We ran TM on a neutral zirconium vacancy defect (site 1 of 2) in Zr3La4O12 in R-3 (38-atom supercell) and found that its calculated widest gap near the Fermi level is 3.254 eV and its calculated gap between filled and empty levels is 0.000 eV.